Calculated properties

[BEEF-vdW] La₂Pt₃Zn₂ in P2₁/m, no. 11, neutral native La interstitial, 28-atom supercell: density of states within about 0.4 eV of the Fermi energy = 0.540 states/eV per atom
[DFT (r2SCAN)] Ti2RhGa3 in P63/mmc, Ge substituting for Ga (11-fold site), 1 in 18: unit-cell edge length a = 4.309 Å, length of lattice vector c = 11.37 Å, average distance from the impurity site to the 11 nearest atoms = 2.774 Å, change in cell volume per atom = 0.035 %
[hybrid DFT (HSE06)] SrScAgSeTe₂ in Cmcm, no. 63: calculated E_gap = 1.30 eV
[DFT (PBEsol)] PoSe in P4/mmm (remark: doubtful: the cell and its end members may not have kept one structure): enthalpy of mixing ΔH_mix with respect to pure Pm3̄m polonium and Pm3̄m selenium = -10.27 meV per atom
[MACE-MPA-0 (machine-learned potential)] Ag₂In₉Pb in P1, no. 1, mid pair: defect–defect interaction energy (negative if attractive) = -0.031 eV
[DFT (r2SCAN)] K₂Na₂SeTe in P4mm, no. 99, As-on-Te substitution, 1 in every 8 substituted (remark: doubtful): largest local spin magnetic moment μ_spin = 0.554 Bohr magnetons
[PET-MAD-S 1.6 (machine-learned potential)] TaWMo₄Al₂ in R3̄m, no. 166: bulk modulus = 202 GPa
[SCAN+rVV10] Ag₂InBSe₄ in I4̄, no. 82: conduction-band effective mass = 0.11 m_e
[HISS] CaAg₂GeF₈ in Cmmm, no. 65, (010)-oriented surface, t_film = 3.8 Å: ionization potential = 8.45 eV
[DFT (LDA)] InGaSb2 in Pmc21, (010) surface, 7.7 Å film: electron affinity χ = 4.29 eV
[DFT (PBEsol)] Ag₂CuIn₄ in C2/m, no. 12, (001)-oriented surface, t_film = 5.4 Å: WF = 4.25 eV
[DD-RSH-CAM] Na2TlPO4 in I-42m, N substituting for O, 1 in 16 (remark: doubtful): calculated widest gap in the density of states around E_F = 3.584 eV
[HISS+SOC] ScZnIn₂, (001) surface slab, thickness ≈ 7 Å, indexed as {0001} in the underlying hexagonal cell, Mg substituted for the outermost In: WF = 3.76 eV
[DFT (PBEsol)] In₂TeS₄ in I4/m, no. 87: ΔE_f = -0.40 eV/atom
[DFT (r2SCAN)] Ga₅AlAsSb₅ in P3m1, no. 156, neutral Ga vacancy (site 2 of 5), relative to the pure elements, supercell of 36 atoms (remark: doubtful): formation enthalpy = 2.29 eV
[hybrid DFT (HSE06)] Cd₂GeSe₄ in I4̄2m, no. 121, neutral Ge-on-Cd antisite, 35-atom supercell: avg. 1NN radial relaxation around the defect (+ outward, − inward) = 0.061 Å, max. displacement of host atoms = 0.062 Å
[r2SCAN+D3(BJ)] In₃Ga₅Se₅S₃ in P3m1, no. 156, neutral Se vacancy (site 1 of 5), relative to the pure elements, supercell of 64 atoms: formation enthalpy = 3.34 eV
[r2SCAN+rVV10] ordered SnS₀.₅Se₀.₅ in Pmc2₁, no. 26: average volume per atom = 26.1 Å³ per atom
[DFT (PBEsol)] GdNiPd3In in R3m (remark: doubtful: the cell and its end members may not have kept one structure): energy relative to the composition-weighted average of GdNi₄In and GdPd₄In in their F4̄3m forms = -2.201 meV per atom
[PET-MAD-S 1.6 (machine-learned potential)] ordered CdS₀.₆Se₀.₄ in Immm, no. 71: ΔE_f = -0.71 eV/atom
[DFT (r2SCAN)] BaTiPt in P4/nmm, no. 129, Ag-on-Pt substitution, 1 in every 8 substituted: energy of substitution = 2.62 eV
[DFT (r2SCAN)] Sr₂Pt₂In in C2/c, no. 15, (010)-oriented surface, t_film = 11.9 Å: surface formation energy = 1.00 J/m^2
[r2SCAN-L] HfTe₄ in P4/mcc, no. 124: calculated E_gap = 0.00 eV
[DFT (r2SCAN)] Y₅Zn₂Bi in I4/mcm, no. 140: density of states within about 0.4 eV of the Fermi energy = 0.799 states/eV per atom
[vdW-DF] Zr₃S₂Se₄ in C2/m, no. 12, 2D form, thickness of 2 layers: ionization potential = 5.83 eV
[DFT (PBEsol)] CaIr₄Si₂ in P4₂/mnm, no. 136, (001)-oriented surface, t_film = 3.8 Å: WF = 4.43 eV
[DFT (PBEsol)] In₂Ga₃Al₂Sb₇ in Imm2, no. 44, neutral native Al interstitial, relative to the pure elements, supercell of 28 atoms (remark: doubtful): formation enthalpy = 1.81 eV
[DFT (PBEsol)] C15 NbCr2 in Fd-3m, Mg substituting for Nb, 1 in 8: density of states within about 0.4 eV of the Fermi energy = 0.885 states/eV per atom
[DFT (PBEsol)] BaAu₃Si in I4mm, no. 107, neutral C interstitial defect, 25-atom supercell: density of states within about 0.4 eV of the Fermi energy = 0.413 states/eV per atom
[DFT (r2SCAN)] Mn₃Au₄ in I4/mmm, no. 139, (110)-oriented surface, t_film = 7.0 Å (remark: not the ground state): surface formation energy = 0.99 J/m^2
[SevenNet-0+D3(BJ) (machine-learned potential)] LaAgSeTe in R3̄m, no. 166: lowest optical-branch frequency at the BZ center (negative for an imaginary mode) = 20.14 cm-1
[DFT (r2SCAN)] BaSrPdAg in F4̄3m, no. 216, (110)-oriented surface, t_film = 16.2 Å: density of states within about 0.2 eV of the Fermi energy = 0.660 states/eV per atom